Simulation summary

r2SCAN-D4//ωB97X-D3(BJ) gives the ligand-exchange pathway from MoOF4 + BCl3 to MoOClF3 + BCl2F in the gas phase (remark: not checked against measurements) a transition-state enthalpy at 298 K (relative to the separated reactants, singlet path, step 1 of 2) of 4.7 kJ/mol.

r2SCAN on r2SCAN+rVV10 geometries predicts that a C atom (in C8H24N4Ta; bonded to 3 H and N; one of 8 alike) of the adsorbed product of the step Ta(NMe2)5 → Ta(NMe2)4* + NMe2* on bare Ge(100), with buckled dimers (p(2×2)) (coverage 0.78 per nm²) (remark: the product may have lower forms) has a Bader charge of C (ground state) of 0.38 e, a Bader charge of C (with the core hole, counting its charge) of -0.74 e, an adsorbate's gain of Bader electrons with the core hole (which overstates the charge transfer) of 0.23 and a range of the initial-state C 1s shifts over the like atoms (highest less lowest) of 0.30 eV.

r2SCAN+rVV10 predicts that the reaction Sn-O + H2 → Sn-H + H-O of one molecule with one Sn-O bond in ZnSnO3 (amorphous) (product, typical Sn–O bond of 2.09 Å, attacked Sn: 6 O, leaving O: 2 Sn, 1 Zn at 98°, 108° to the bond) (remark: a learned potential made the glass; other bonds change too; reducing the cations instead may be far more favourable) has a Bader charge of the attacked Sn of 2.30 e, a Bader charge of the leaving O of -1.31 e, a Bader charge of the molecule's attacking H of -0.30 e and a Bader charge of the transferred H of 0.58 e.

HSE06 gives F at an interstitial site in amorphous Ga-Zn oxide (Ga:Zn = 2:1 at. ratio) (site where it relaxes to a fluoride ion in the -1 charge state, F coordinated to Ga (1.92 Å) and Zn (2.09 Å), Fermi level at the CBM, relative to ½F2) (remark: a learned potential made the glass; not checked against measurements; one site in one model) a formation energy (charge -1) of -3.74 eV.

r2SCAN with HSE06 band edges predicts that Ni_Y in rhombohedral yttrium oxyfluoride (remark: less sure for a partly filled d or f shell; the carriers may be the host's own; a charge may not be stable; the host's gap may be too narrow; this method missed its lab check) has a transition level above valence band (+2/0) of 0.96 eV and a transition level below conduction band (+2/0) of 5.68 eV.

r2SCAN+rVV10 gives EtSH adsorbed on amorphous Si3N4 with 4.3 F and 4.3 NH per nm² (molecular adsorbate, areal density 0.86 nm⁻²) (remark: one small patch, and a learned potential made the glass; the surface is metastable, as it has a lower form) a net Bader charge on the adsorbate of 0.04 e and a vacuum level shift on adsorption of -0.36 eV.

LAK on r2SCAN geometries predicts that a Zn atom (bonded to 5 O; 3.57 Å from the defect) at an O vacancy (charge +2; the missing O was bonded to 2 In and 2 Zn; nearest metals Zn at 1.8 Å, In at 2.3 Å, In at 2.3 Å, Zn at 2.8 Å and Ga at 3.3 Å) in non-crystalline In–Ga–Zn oxide with [In]:[Ga]:[Zn] = 1:1:2 (remark: such values missed their lab check; a learned potential made the glass) has a quadrupole coupling C_Q of ⁶⁷Zn of 24.6 MHz.

r2SCAN+rVV10 predicts that HBr on α-cristobalite SiO2 (101) with 4.9 OCH3 per square nanometre (molecular adsorbate, areal density 0.61 nm⁻²) (remark: not checked against measurements; distant slab atoms move, so it may depend on the cell's size; at best metastable, as a reacted form is lower in r2SCAN+rVV10) has an adsorption energy (negative if bound) of -0.36 eV.

r2SCAN+rVV10 gives a single Mn_ad on bare, dimerized Si(100) (buckled, p(2×2)) (remark: this method missed its lab check on barriers; the search for paths was incomplete; the adatom is metastable, as it's lower once it enters or rearranges the surface; it may sink or react before it hops; a saddle lies slightly off the traced path; relaxed in another spin state, of nearly the same energy; probably depends on the cell's size; assumes that the spin changes freely along the path; functionals disagree on its spin) a hopping diffusion barrier in the easiest direction of 0.384 eV.

DD-RSH-CAM predicts that Te_S in cubic ordered ZnSe0.25S0.75 (P-43m, cubic) (ordered alloy) (remark: a charge may not be stable; not converged with the cell's size) has an emission width at 300 K (electron capture at charge +1) of 0.38 eV.

HSE06 band edges on the r2SCAN+rVV10 line-up gives a shorted capacitor of wurtzite GaN (0001) between N-ended VN(111) electrodes (8 cation planes thick, rock-salt VN strained to fit the film, abrupt single-domain model) (remark: this method missed its lab check; an electrode reconstructed; sensitive to spin; in GaN, electron barriers came out too high and hole barriers too low) an electron barrier (interface that the polarization points away from) of 1.18 eV, an electron barrier (interface that the polarization points toward) of 1.51 eV, a hole barrier (interface that the polarization points away from) of 2.08 eV and a hole barrier (interface that the polarization points toward) of 1.75 eV.

ωB97X-D3(BJ) gives the reactant complex of the gas-phase protolysis MoCl3F + HF → MoCl2F2 + HCl (triplet) a Mo-Cl distance (bond that the reaction breaks) of 2.27 Å, a Mo-Cl Mayer bond order (bond that the reaction breaks) of 1.01, a H-F distance (bond that the reaction breaks) of 0.94 Å, a H-F Mayer bond order (bond that the reaction breaks) of 0.91, a Mo-F distance (bond that the reaction forms) of 2.41 Å and a Mo-F Mayer bond order (bond that the reaction forms) of 0.19.

LAK on r2SCAN geometries gives a Ga atom (bonded to 4 O; 3.26 Å from the defect) at an O vacancy holding two H (charge +2; as one H on metal and a hydroxyl; the missing O was bonded to 1 In, 1 Ga and 1 Zn; nearest metals Zn at 1.9 Å, Ga at 2.1 Å, In at 2.9 Å, Ga at 3.3 Å and Ga at 3.3 Å) in non-crystalline In–Ga–Zn oxide with [In]:[Ga]:[Zn] = 1:2:1 (remark: such values missed their lab check; a learned potential made the glass) a quadrupole coupling C_Q of ⁷¹Ga of 14.4 MHz.

HSE06 + one-dimensional multiphonon theory gives Sc on Si's site next to interstitial H in 4H-SiC (P63mc) (on the quasi-cubic site of Si, net spin 1 μB at charge -1 and 0 μB at charge -2, in a metastable form at charge -1) (remark: one charge is never the lowest (negative U); such values missed their lab check badly, and real capture can be far faster) a direct multiphonon capture cross-section at 300 K (electron capture at charge -1) of 3.5e-20 cm², a direct multiphonon capture cross-section at 150 K (electron capture at charge -1) of 2.7e-21 cm², a direct multiphonon capture cross-section at 450 K (electron capture at charge -1) of 2.3e-19 cm², a direct multiphonon capture coefficient at 300 K (electron capture at charge -1) of 6.9e-13 cm³/s and an activation energy of the capture cross-section near 300 K (electron capture at charge -1) of 0.11 eV.

PBEsol predicts that the band of the wag of CH2 bonded to C and Si (mixed with the rock of CH3 bonded to C; twist of CH2 bonded to C and Si; 2 modes per cell) at the reacting site after the step O-H* + Si(nPr)Cl3 → O-Si(nPr)Cl2* + HCl on hydroxylated α-Al2O3(0001), with 15.3 bridging OH per nm² (1.4 nm² cell) (remark: not checked against measurements; the product may have lower forms) has an infrared intensity (per cell, field normal to the surface) of 6.7 km/mol.

PBEsol gives randomly placed Cl atoms on Rh sites in Rh (Fm-3m) (2.9 per 100 lattice sites) a root-mean-square displacement of the atoms from their lattice sites of 0.09 Å and a largest principal strain against the perfect crystal at equal volume (in any cell, uncertain by up to 2 points) of 0.1 %.

B3LYP-D4/C-PCM predicts that the second saddle point on the aqueous HF pathway breaking the Mo-N bond of MoO2(OH)-NHMoO2OH, a cluster model of a surface-oxidised nitride of Mo (3 further explicit waters, etchant at 1 mol/L, a path on which the metal first binds the new group; at this point: Mo-N breaks) has a Mo-N distance (bond to the leaving group) of 2.975 Å and a magnitude of the imaginary frequency of 349 cm-1.

r2SCAN+rVV10 predicts that a loss peak (mostly the O-H stretch of OH bonded to Hf) in the infrared difference spectrum (after less before, reacting groups only, field normal to the surface, 20 cm-1 line width) of the step O-H* + Si2Cl6 → O-Si(SiCl3)Cl2* + HCl (SiCl3 = trichlorosilyl) on HfO2(-111) (monoclinic, hydroxylated, terminal OH 2.3/nm², bridging OH 2.3/nm²) (cell covering 1.3 square nanometres) (remark: such values missed their lab check in r2SCAN+rVV10; the product may have lower forms) has a harmonic wavenumber of 3809 cm-1.

B3LYP-D4/C-PCM gives the aqueous oxidation of the Si-H bond of Si-H on the dimer of a nine-atom cage cut from Si(100) and capped with H (a cluster model of silicon) by H2O2 with HCl (3 additional explicit water molecules, 1 M preassociated etchant, single-step oxidation) (remark: this method missed its lab check) a Gibbs energy rise at 25 °C (between the two points that set ωB97M-V's barrier) of 110.1 kJ/mol.

PBEsol ΔSCF on r2SCAN+rVV10 geometries gives an F atom (in F2S; bonded to S; one of 2 alike) of reacted SF4 (split into F2S (on Co) and 2 × F (on Co)) on clean Co(0001) (surface coverage 1.19 nm⁻²) (remark: its lab check passed, but had no case like this; other products may be lower) a core-level F 1s binding energy (from the Fermi level, calibrated to one measured line) of 684.43 eV.

HSE06 predicts that Cu_Mg in periclase (magnesium oxide) (charge 0, spin 1/2, about D4h symmetry, nucleus: Cu with 6 O at 2.03 to 2.16 Å, part of the defect and with the most spin) (remark: transition-metal guests' couplings missed their lab check; much of the isotropic part may be the PAW potential's error; the orbital term is left out, and may be large) has an isotropic ⁶³Cu hyperfine coupling a of -238 MHz.

harmonic transition-state theory on RPBE//rev-vdW-DF2 gives the reaction Al(acac)(CH3)2* → Al(acac)(CH3)* + CH3* on Al/Cu-terminated η2-CuAl(001) (axes b < c < a) (acac: acetylacetonate) a log10 of the forward rate constant in s⁻¹ (200 °C) of 8.3, a log10 of the forward rate constant in s⁻¹ (300 °C) of 9.0, a log10 of the forward rate constant in s⁻¹ (400 °C) of 9.5, a log10 of the backward rate constant in s⁻¹ (300 °C, per site at unit coverages) of 2.3 and a log10 of the reaction probability per collision from the gas (300 °C) of -8.8.

RPBE on rescaled rev-vdW-DF2 geometries predicts that inward migration of carbon at the Al/Rh-terminated (110) surface of RhAl (1.3 C atoms/nm², from the lowest-energy site within 2.15 Å below the surface to the lowest-energy site at a depth of 2.15–4.3 Å) (remark: not checked against measurements; not the effective barrier, as the route passes a lower minimum that would trap the atom) has an energy of the saddle point relative to the starting site (without zero-point energy) of 1.60 eV.

ωB97M-V/SMD//B3LYP-D4 with no outer waters gives the aqueous conversion of [Zr(C6H4NO2)(OH)3(H2O)] (distorted octahedral, singlet, ligand bound by 1 carboxyl O and 1 ring N) to [Zr(C6H4NO2)(OH)3] (trigonal bipyramidal, singlet, ligand bound by 1 carboxyl O and 1 ring N) (balanced by liquid water; ligand, in any protonation state: picolinate) (remark: not checked against measurements) a standard Gibbs energy change at 25 °C of 22.3 kJ/mol.

RPBE//r2SCAN+rVV10 gives the etch step (*Si)2Si(OH)2 + H2O(g) + H2O(g) → (*Si)Si(OH)3 + *SiH + H2O(g) (H2O breaking the Si-Si back bond, with a second H2O as the proton's relay; once the site has reacted with 1 H2O) on (100) surface of Si0.5Ge0.5 in the 2×1 reconstruction with one H at each end of every dimer (attack on the 2.36 Å bond of Si, initial distances to O, O, Si and Si of 1.64, 1.65, 2.36 and 2.36 Å respectively, 1.22 nm² slab cell) (remark: r2SCAN+rVV10 missed its lab check on barriers; one random arrangement of the alloy) an activation barrier (from the adsorbed state) of 1.86 eV, a transition-state energy (relative to the separated reactants) of 1.41 eV and a reverse barrier (from the adsorbed products) of 1.58 eV.

r2SCAN predicts that Ni interstitial in a-Hf2Si2O5N2 (in charge state 0, mean value across supercells) (remark: a learned potential made the glass) has a Bader charge of Ni (at the transition state of migration) of 0.30 e, a net spin moment (at the transition state of migration) of 0.0 μB, a distance from Ni to its nearest atom (at the transition state of migration) of 1.91 Å and a strain energy of the glass (at the transition state of migration) of 0.46 eV.

RPBE//r2SCAN+rVV10 predicts that the reaction TiCl3* → TiCl2* + Cl* (further dissociation; following TiCl4 → TiCl3* + Cl*; the grafted Ti is bonded to two O of the surface) on clean ZnO(10-10) (wurtzite) (cell cross-section 1.34 nm² parallel to the surface) (remark: not checked against measurements) has a reaction energy of -0.58 eV and a reaction energy (to the product, at the best site found) of -0.99 eV.

DD-r2SCAN gives Vac_Ti in antiferrodistortive strontium titanate (total spin moment of 0 μB in the -2 charge state and 1 μB in the -3 charge state, with a metastable structure in the -2 charge state) (remark: one charge is never the lowest (negative U); one vibration describes it poorly; depends on the cell's size; may include a distortion of the host itself; such values missed their lab check) an effective phonon energy (charge -2, along the -2/-3 configuration coordinate) of 60 meV and an effective phonon energy (charge -3, along the -2/-3 configuration coordinate) of 26 meV.

r2SCAN gives O_i in zinc blende indium phosphide (F-43m, cubic) (charge 0, C1 but nearly Cs symmetry, local vibrational mode: the highest of 5 found about its light atoms, mainly a stretch of P-O) (remark: the defect has a further local mode, which wasn't calculated) an isotope shift of the harmonic wavenumber (¹⁸O in place of ¹⁶O at the defect's O) of -40.3 cm-1.

HSE06 ΔSCF on r2SCAN+rVV10 geometries predicts that a C atom (in C5H14NOSn; bonded to H, 2 C and Sn) of the adsorbed product of the step O-Sn(iPr)(NMe2)2* + H2O → O-Sn(iPr)(NMe2)(OH)* + HNMe2 (earlier: Sn(iPr)(NMe2)3 binds at O-H and loses NMe2 as HNMe2) on amorphous InGaZnO4 with a surface OH density of 6.9 nm⁻² (surface coverage 0.86 nm⁻²) (remark: its lab check passed, but had no case like this; one small patch, and a learned potential made the glass; the surface is metastable, as it has a lower form; the product may have lower forms) has a core-level C 1s binding energy (from the vacuum level of the adsorbate-free surface, calibrated to one measured line) of 289.65 eV.

optB86b-vdW on r2SCAN geometries gives Be_i migration in hexagonal MoP (molybdenum phosphide) (P-6m2, hexagonal) (remark: not checked against measurements) a migration barrier (along [001]) of 1.89 eV, a upper bound on the migration barrier (in all three dimensions) of 3.40 eV and a solution energy at the highest saddle (against bulk Be) of 3.16 eV.

r2SCAN gives orthorhombic PtSi (platinum silicide) (Pnma, orthorhombic) (MnP structure with b < a < c, under uniaxial tensile stress in the [001] direction) (remark: in r2SCAN the structure is unstable, or nearly so, even before it's strained) a strain energy (at 12.5% tensile strain) of 116.0 meV/atom and a strain energy (at 13.1% tensile strain) of 124.9 meV/atom.